PBEsol+DMFT run on La2Ni4AgP3 (P-4m2), neutral Ni interstitial, 30-atom cell finished: largest long-lived d-shell local moment in the paramagnetic state = 0.073 μ_B, largest instantaneous d-electron local moment = 0.999 μ_B
PBEsol+DMFT run on tetragonal ordered Ag3Ta0.5Nb0.5Te4 (P-4m2, No. 115) finished: largest long-lived d-shell local moment in the paramagnetic state = 0.082 μ_B, largest instantaneous d-electron local moment = 1.727 μ_B
PBEsol+DMFT run on tetragonal Ca3Cu2O4Br2 (I4/mmm, No. 139) finished: largest long-lived d-shell local moment in the paramagnetic state = 0.474 μ_B, largest instantaneous d-electron local moment = 0.858 μ_B, quasiparticle mass renormalisation = 4.380
PBEsol+DMFT run on rhombohedral PdPbF6 (R-3m, No. 166) finished: largest long-lived d-shell local moment in the paramagnetic state = 0.040 μ_B, largest instantaneous d-electron local moment = 1.018 μ_B
PBEsol+DMFT run on Rb2LiVBr6 (P-3m1) finished: largest long-lived d-shell local moment in the paramagnetic state = 2.071 μ_B, largest instantaneous d-electron local moment = 2.307 μ_B
PBEsol+DMFT run on hexagonal Hf6MnAs2 (P-62m, No. 189), P at the As position (PAs), 1 out of 6 finished: largest long-lived d-shell local moment in the paramagnetic state = 0.769 μ_B, largest instantaneous d-electron local moment = 2.097 μ_B
PBEsol+DMFT run on LaRu2Ge2 (I4/mmm) finished: largest long-lived d-shell local moment in the paramagnetic state = 0.053 μ_B, largest instantaneous d-electron local moment = 1.468 μ_B, quasiparticle mass renormalisation = 1.093
PBEsol+DMFT run on orthorhombic RuAgO3 (Pmmm, No. 47) finished: largest long-lived d-shell local moment in the paramagnetic state = 0.443 μ_B, largest instantaneous d-electron local moment = 1.608 μ_B
PBEsol+DMFT run on orthorhombic ordered MnMo0.5W0.5PtNi (Fmmm, No. 69) finished: largest long-lived d-shell local moment in the paramagnetic state = 1.250 μ_B, largest instantaneous d-electron local moment = 2.346 μ_B, quasiparticle mass renormalisation = 2.109
PBEsol+DMFT run on tetragonal V2Co2Au (P4/mbm, No. 127), neutral Au vacancy (Vac_Au), 30-atom supercell finished: largest long-lived d-shell local moment in the paramagnetic state = 0.319 μ_B, largest instantaneous d-electron local moment = 1.929 μ_B
PBEsol+DMFT run on Ag2CdSiS4 (Pmn21), Nb substituting for Ag, 1 in 8 finished: largest long-lived d-shell local moment in the paramagnetic state = 3.149 μ_B, largest instantaneous d-electron local moment = 3.324 μ_B
PBEsol+DMFT run on rhombohedral W2Co3Ni3 (R32, No. 155) finished: largest long-lived d-shell local moment in the paramagnetic state = 0.169 μ_B, largest instantaneous d-electron local moment = 1.446 μ_B, quasiparticle mass renormalisation = 1.374
PBEsol+DMFT run on ZrNbFe3Co (R3m) (remark: not the ground state) finished: largest long-lived d-shell local moment in the paramagnetic state = 0.645 μ_B, largest instantaneous d-electron local moment = 1.913 μ_B, quasiparticle mass renormalisation = 1.760
PBEsol+DMFT run on monoclinic Sr3Cr2O8 (C2, No. 5), neutral Sr vacancy (VSr) (8-fold site), 26-atom supercell finished: largest long-lived d-shell local moment in the paramagnetic state = 1.032 μ_B, largest instantaneous d-electron local moment = 1.829 μ_B
PBEsol+DMFT run on cubic FeCo2Ga (Fm-3m, No. 225), Pb at the Ga position (PbGa), 1 out of 8 finished: largest long-lived d-shell local moment in the paramagnetic state = 2.594 μ_B, largest instantaneous d-electron local moment = 2.792 μ_B
PBEsol+DMFT run on (110)-oriented monoclinic Ni5As surface (C2/m, No. 12), 4.1 Å thick layer finished: largest long-lived d-shell local moment in the paramagnetic state = 0.365 μ_B, largest instantaneous d-electron local moment = 1.033 μ_B, quasiparticle mass renormalisation = 2.380
PBEsol+DMFT run on KNiAu3C6N6 (P312), neutral C vacancy, 34-atom cell finished: largest long-lived d-shell local moment in the paramagnetic state = 1.799 μ_B, largest instantaneous d-electron local moment = 1.873 μ_B
PBEsol+DMFT run on rhombohedral potassium chromium disulfide (KCrS2) (R3m, No. 160), neutral S vacancy (VS) (site 2 of 2), 28-atom supercell finished: largest long-lived d-shell local moment in the paramagnetic state = 3.693 μ_B, largest instantaneous d-electron local moment = 3.838 μ_B
PBEsol+DMFT run on tetragonal MnRh2S4 (I4_1/amd, No. 141), Cu at the Mn position (CuMn), 1 out of 4 finished: largest long-lived d-shell local moment in the paramagnetic state = 4.663 μ_B, largest instantaneous d-electron local moment = 4.703 μ_B
PBEsol+DMFT run on (001)-oriented orthorhombic Ti5NbZn6 surface (Immm, No. 71), 11.9 Å thick layer finished: largest long-lived d-shell local moment in the paramagnetic state = 0.957 μ_B, largest instantaneous d-electron local moment = 1.948 μ_B, quasiparticle mass renormalisation = 1.498
PBEsol+DMFT run on (100)-oriented tetragonal NaLi2CrO4 surface (I-42m, No. 121), 5.0 Å thick layer finished: largest long-lived d-shell local moment in the paramagnetic state = 0.985 μ_B, largest instantaneous d-electron local moment = 1.785 μ_B
PBEsol+DMFT run on SrPdSb (P-6m2), (11-20) surface, 11.3 Å film finished: largest long-lived d-shell local moment in the paramagnetic state = 0.016 μ_B, largest instantaneous d-electron local moment = 0.597 μ_B, quasiparticle mass renormalisation = 1.005
PBEsol+DMFT run on CoNi2Sn4 (C2/m), (001) surface, 10.0 Å film finished: largest long-lived d-shell local moment in the paramagnetic state = 0.138 μ_B, largest instantaneous d-electron local moment = 1.358 μ_B, quasiparticle mass renormalisation = 1.221
PBEsol+DMFT run on antiperovskite Co3PdN, Ni at the Pd position (NiPd), 1 out of 8 finished: largest long-lived d-shell local moment in the paramagnetic state = 1.073 μ_B, largest instantaneous d-electron local moment = 1.690 μ_B
PBEsol+DMFT run on rhombohedral Rh2NiAl4 (R-3m, No. 166) finished: largest long-lived d-shell local moment in the paramagnetic state = 0.023 μ_B, largest instantaneous d-electron local moment = 1.077 μ_B, quasiparticle mass renormalisation = 1.080
PBEsol+DMFT run on hexagonal La3MnGaS7 (P6_3, No. 173), neutral La vacancy (VLa), 24-atom supercell (remark: not the ground state) finished: largest long-lived d-shell local moment in the paramagnetic state = 4.020 μ_B, largest instantaneous d-electron local moment = 4.134 μ_B
PBEsol+DMFT run on (110)-oriented cubic ScCo surface (Pm-3m, No. 221), 10.9 Å thick layer finished: largest long-lived d-shell local moment in the paramagnetic state = 0.712 μ_B, largest instantaneous d-electron local moment = 1.599 μ_B, quasiparticle mass renormalisation = 1.715
PBEsol+DMFT run on (100)-oriented tetragonal Hf2PdGe2 surface (P4/mbm, No. 127), 6.5 Å thick layer finished: largest long-lived d-shell local moment in the paramagnetic state = 0.020 μ_B, largest instantaneous d-electron local moment = 0.786 μ_B, quasiparticle mass renormalisation = 1.006
PBEsol+DMFT run on hexagonal Mo2Ir3Co3 (P-6m2, No. 187), Re at the Mo position (ReMo) (site 1 of 2), 1 out of 6 finished: largest long-lived d-shell local moment in the paramagnetic state = 0.427 μ_B, largest instantaneous d-electron local moment = 1.772 μ_B
PBEsol+DMFT run on tetragonal MnPd14Ag (P4/mmm, No. 123) finished: largest long-lived d-shell local moment in the paramagnetic state = 4.186 μ_B, largest instantaneous d-electron local moment = 4.253 μ_B
PBEsol+DMFT run on LiRhS2 (P-3m1) finished: largest long-lived d-shell local moment in the paramagnetic state = 0.000 μ_B, largest instantaneous d-electron local moment = 1.159 μ_B
PBEsol+DMFT run on orthorhombic TiNb5C2As2 (Amm2, No. 38) finished: largest long-lived d-shell local moment in the paramagnetic state = 0.080 μ_B, largest instantaneous d-electron local moment = 1.713 μ_B, quasiparticle mass renormalisation = 1.094